{"formula": "intermetallic TiRh2", "sg": "Cmmm", "xc": "r²SCAN", "calculated band gap [eV]": 0.00}
{"formula": "Nd2O3 (neodymia)", "sg": "P-3m1", "xc": "HSE", "remark": "4f levels left out", "calculated band gap [eV]": 5.26, "observed": "band gap 4.6 eV"}